DFT results

Task: estimate the DFT-PBEsol result for Bi3YO4Se2 in Amm2 (-0.5% biaxial strain in the (001) plane) (remark: without LO-TO splitting).
Answer: maximum zone-center phonon frequency (no LO-TO splitting) 525 cm-1

Task: estimate the rev-vdW-DF2 result for W3Ta in Immm (+2% biaxial strain in the (001) plane).
Answer: density of electronic states g(E) within roughly 0.2 eV on either side of the Fermi level 0.383 states/eV per atom, ⟨vF⟩ 7.523 10⁵ m/s, energy relative to the unstrained structure 18.08 meV per atom and ⟨σ∥⟩ (tension positive) 8.599 GPa

Q: What does DFT-r2SCAN give for ordered Ga0.25Al0.75N in P-4m2?
A: The V/N is 10.7 A^3/atom.

Q: What does MACE-MPA-0+D3(BJ) (machine-learned potential) give for GdVO4 (gadolinium vanadate) in P4/nbm?
A: The lowest Γ-point phonon frequency excluding acoustic modes (imaginary reported as negative) is 94.70 cm-1.

Q: What does OFR2 give for AlZnAgSc in F-43m (+3% biaxial strain in the (001) plane) (remark: doubtful: the average over energy may be far from the value at the Fermi level itself, and can even change the other way)?
A: The density of electronic states g(E) within roughly 0.2 eV on either side of the Fermi level is 0.319 states/eV per atom.

Q: What does DFT-PBEsol give for In6PSb3As2 in C2?
A: The polycrystalline shear modulus in the Voigt-Reuss-Hill approximation is 23.72 GPa, the Young's modulus (Voigt–Reuss–Hill average) is 61.40 GPa, the highest Gamma-point phonon wavenumber of the calculated cell is 292.8 cm-1, the energy of mixing ΔE_mix (reference states: In6PAs5 and In6PSb5, both in space group C222) is 7.122 meV per atom, the isotropic Poisson ratio (VRH) is 0.294 and the empirically predicted hardness HV is 3.582 GPa.

Task: estimate the DFT-PBEsol result for ordered In0.2Ga0.4Al0.4N in Cm.
Answer: formation energy -0.78 eV per atom

Task: estimate the RPA@r²SCAN result for BiTaO4 (bismuth tantalate) in Pnc2.
Answer: formation energy -2.32 eV per atom